{"formula": "ordered Ge0.5Si0.5O2", "sg": "Cmmm", "case": "+1.6% uniaxial strain along [100], other dimensions held", "xc": "PBE+D3", "harmonic mean of the directional hole effective masses [m_e]": 1.385, "energy difference ΔE with respect to the unstrained lattice [meV/atom]": 3.544, "applied uniaxial stress (σ > 0 for tension) [GPa]": 7.819}
{"formula": "Sb2OTe2", "case": "2D slab, -0.75% biaxial strain in its plane", "xc": "GGA-PBE", "harmonic mean of the directional hole effective masses [m_e]": 0.463, "energy difference ΔE with respect to the unstrained lattice [meV/atom]": 0.830, "mean normal membrane stress (tension positive) [N/m]": -0.336}